r2SCAN+rVV10 predicts that CuCdBeAlTe4 [I-4] has a density of 5.48 g/cm^3, a decomposition energy ΔE_d (compound minus competing phases) of 11 meV atom⁻¹ and an atomization energy per atom of 3.32 eV per atom.
r2SCAN meta-GGA gives Mn₅FeAs₄ [C2/m] a density of 6.46 g/cm^3, a decomposition energy ΔE_d (compound minus competing phases) of 22 meV atom⁻¹, an atomization energy per atom of 3.60 eV per atom and a Fermi-level density of states of 0.39 per eV per atom.
r2SCAN+D4 gives Pt₆SbAsTe₂ [P2₁/m] a density of 13.38 g/cm^3, a decomposition energy ΔE_d (compound minus competing phases) of 47 meV atom⁻¹ and a Fermi-level density of states of 0.35 per eV per atom.
r2SCAN meta-GGA gives LiGaTi₂O₆ [P1] a density of 4.21 g/cm^3 and an atomization energy per atom of 5.87 eV per atom.
r2SCAN+rVV10 predicts that InGe₂Te [P3̄m1] has a density of 5.59 g/cm^3, a decomposition energy ΔE_d (compound minus competing phases) of 35 meV atom⁻¹ and an atomization energy per atom of 3.50 eV per atom.
r2SCAN meta-GGA gives LaAcTc2O10 [P-4m2] a density of 4.80 g/cm^3, a decomposition energy ΔE_d (compound minus competing phases) of 28 meV atom⁻¹ and an atomization energy per atom of 5.76 eV per atom.
r2SCAN meta-GGA predicts that Ti₂Mo₃CrC₆ [P6̄m2] has a density of 7.14 g/cm^3, a decomposition energy ΔE_d (compound minus competing phases) of 40 meV atom⁻¹, an atomization energy per atom of 6.70 eV per atom and a Fermi-level density of states of 0.15 per eV per atom.
r2SCAN meta-GGA predicts that MgTiO₂F₂ [Cmmm] has a density of 3.67 g/cm^3, a decomposition energy ΔE_d (compound minus competing phases) of 104 meV atom⁻¹ and an atomization energy per atom of 5.78 eV per atom.